Calculated properties

amorphous oxide of In and Zn in the atomic ratio 1:3, Zn atom (bonded to 4 O; 3.63 Å from the defect) at an O vacancy (charge +2; the missing O was bonded to 4 Zn; nearest metals Zn at 1.8 Å, Zn at 1.9 Å, Zn at 2.0 Å, Zn at 2.1 Å and Zn at 3.0 Å) / r²SCAN (remark: not checked against measurements; a learned potential made the glass; without the cell's charged background, about 0.2 eV higher per unit of positive charge; with the core hole its sign may differ) / Zn 1s binding energy shift in the initial-state approximation, relative to the Zn mean in the pristine film 0.26 eV / change in the atom's initial-state Zn 1s binding energy on introducing the defect 0.57 eV
amorphous oxide of Ga and Zn in the atomic ratio 1:1, Zn atom (bonded to 4 O; 3.19 Å from the defect) at interstitial H (charge -1; as H on metal; nearest metals Zn at 1.6 Å, Zn at 2.0 Å, Zn at 3.2 Å, Ga at 3.2 Å and Zn at 3.5 Å) / r²SCAN (remark: not checked against measurements; a learned potential made the glass; usually not the lowest form at this charge; without the cell's charged background, about 0.2 eV higher per unit of positive charge; with the core hole its sign may differ) / Zn 1s binding energy shift in the initial-state approximation, relative to the Zn mean in the pristine film -0.20 eV / change in the atom's initial-state Zn 1s binding energy on introducing the defect -0.02 eV
amorphous oxide of Ga and Zn in the atomic ratio 1:2, Zn atom (neighbours O at 1.93, 1.95 and 2.02 Å; H at 1.66 Å; nearest metal Zn at 2.92 Å; 1.66 Å from the defect) at an O vacancy holding one H (charge -1; as H on metal; the missing O was bonded to 1 Ga and 2 Zn; nearest metals Zn at 1.4 Å, Ga at 1.6 Å, Zn at 2.3 Å, Zn at 3.2 Å and Zn at 3.3 Å) / r²SCAN (remark: not checked against measurements; a learned potential made the glass; metals trap two of the electrons, and in HSE06 such forms are almost never as stable as charge +1; without the cell's charged background, about 0.2 eV higher per unit of positive charge; with the core hole its sign may differ) / Zn 1s binding energy shift in the initial-state approximation, relative to the Zn mean in the pristine film 0.22 eV / change in the atom's initial-state Zn 1s binding energy on introducing the defect 0.57 eV
amorphous oxide of In and Zn in the atomic ratio 1:2, Zn atom (bonded to 5 O; to 4 O without the defect; 2.62 Å from the defect) at interstitial H (charge -1; as a hydroxyl; nearest metals Zn at 2.2 Å, Zn at 2.5 Å, Zn at 2.6 Å, In at 2.8 Å and In at 2.9 Å) / r²SCAN (remark: not checked against measurements; a learned potential made the glass; it may ionize in a larger cell; metals trap two of the electrons, and in HSE06 such forms are almost never as stable as charge +1; without the cell's charged background, about 0.2 eV higher per unit of positive charge; with the core hole its sign may differ) / Zn 1s binding energy shift in the initial-state approximation, relative to the Zn mean in the pristine film -0.20 eV / change in the atom's initial-state Zn 1s binding energy on introducing the defect -0.25 eV
amorphous oxide of In and Zn in the atomic ratio 1:5, Zn atom (bonded to 4 O; 2.78 Å from the defect) at interstitial H (charge -1; as H on metal; nearest metals Zn at 1.7 Å, In at 1.9 Å, Zn at 2.7 Å, Zn at 2.8 Å and Zn at 3.0 Å) / r²SCAN (remark: not checked against measurements; a learned potential made the glass; usually not the lowest form at this charge; includes a lasting rearrangement of the glass; without the cell's charged background, about 0.2 eV higher per unit of positive charge; with the core hole its sign may differ) / Zn 1s binding energy shift in the initial-state approximation, relative to the Zn mean in the pristine film 0.08 eV / change in the atom's initial-state Zn 1s binding energy on introducing the defect 0.15 eV
amorphous phase of InGaZnO4 (3 K/ps quench), Zn atom (bonded to 4 O; 3.60 Å from the defect) at an O vacancy (charge +2; the missing O was bonded to 3 Ga; nearest metals Ga at 1.6 Å, Ga at 2.1 Å, Ga at 2.7 Å, Ga at 2.7 Å and In at 3.2 Å) / r²SCAN (remark: not checked against measurements; a learned potential made the glass; includes a lasting rearrangement of the glass; without the cell's charged background, about 0.2 eV higher per unit of positive charge; with the core hole its sign may differ) / Zn 1s binding energy shift in the initial-state approximation, relative to the Zn mean in the pristine film -0.73 eV / change in the atom's initial-state Zn 1s binding energy on introducing the defect -0.14 eV
amorphous In-Ga-Zn-O (In:Ga:Zn = 2:1:3), Zn atom (bonded to 4 O; 1.91 Å from the defect) at an O vacancy (charge 0; the missing O was bonded to 2 In and 2 Zn; nearest metals Zn at 1.4 Å, In at 1.8 Å, Zn at 1.9 Å, In at 2.5 Å and In at 3.5 Å) / r²SCAN (remark: not checked against measurements; a learned potential made the glass; with the core hole its sign may differ) / Zn 1s binding energy shift in the initial-state approximation, relative to the Zn mean in the pristine film 0.79 eV / change in the atom's initial-state Zn 1s binding energy on introducing the defect 0.59 eV
amorphous In-Ga-Zn-O (In:Ga:Zn = 1:1:4), Zn atom (bonded to 4 O; to 5 O without the defect; 2.41 Å from the defect) at interstitial H (charge +1; as a hydroxyl; nearest metals Zn at 2.4 Å, Zn at 2.5 Å, Zn at 2.5 Å, Zn at 2.7 Å and In at 3.2 Å) / r²SCAN (remark: not checked against measurements; a learned potential made the glass; without the cell's charged background, about 0.2 eV higher per unit of positive charge; with the core hole its sign may differ) / Zn 1s binding energy shift in the initial-state approximation, relative to the Zn mean in the pristine film 0.32 eV / change in the atom's initial-state Zn 1s binding energy on introducing the defect 0.31 eV
amorphous In-Ga-Zn-O (In:Ga:Zn = 2:1:2), Zn atom (bonded to 4 O; 2.36 Å from the defect) at interstitial H (charge -1; as a hydroxyl; nearest metals Ga at 2.3 Å, Zn at 2.4 Å, In at 2.9 Å, Zn at 3.1 Å and In at 3.3 Å) / r²SCAN (remark: not checked against measurements; a learned potential made the glass; the structure isn't a minimum in HSE06; metals trap two of the electrons, and in HSE06 such forms are almost never as stable as charge +1; includes a lasting rearrangement of the glass; without the cell's charged background, about 0.2 eV higher per unit of positive charge; with the core hole its sign may differ) / Zn 1s binding energy shift in the initial-state approximation, relative to the Zn mean in the pristine film -0.05 eV / change in the atom's initial-state Zn 1s binding energy on introducing the defect 0.12 eV